Simulation summary

NiAs-type MoN / PW91 / density of electronic states g(E) within roughly 0.2 eV on either side of the Fermi level 0.477 states/eV per atom / average Fermi velocity 6.825 10⁵ m/s